Calculated properties

An O atom (neighbours Ga at 1.94 Å (which has 4 O), In at 2.25 Å (4 O), In at 2.27 Å (4 O), In at 2.27 Å (6 O); 2.82 Å from the defect) at an O vacancy (charge +1; the missing O was bonded to 2 In and 1 Zn; nearest metals In at 1.9 Å, In at 2.2 Å, Zn at 2.5 Å, Ga at 3.4 Å and Ga at 3.6 Å) in a-InGaZnO4 was studied in HSE06 on r2SCAN geometries (remark: not checked against measurements; a learned potential made the glass; this form is never the stable one in HSE06), where its one-third of the trace of the ¹⁷O hyperfine tensor equals -134 MHz, its smallest-magnitude principal component of the oxygen-17 hyperfine interaction equals -109 MHz, its ¹⁷O hyperfine principal value (intermediate in magnitude) equals -110 MHz and its principal ¹⁷O hyperfine coupling constant of largest magnitude equals -184 MHz.